Simulation summary

## HfTiC2 (hafnium titanium carbide) [P4/mmm, #123], (1 1 0) face, 8.9 Å film
rev-vdW-DF2 results
density of states N(E) averaged over approximately EF ± 0.2 eV: 0.173 states/eV per atom

## CuP2 [P21/c], Ag substituting for Cu, 1 in 8
LDA results
remark: doubtful: it includes the strain energy of another functional's geometry
substitution energy: 0.57 eV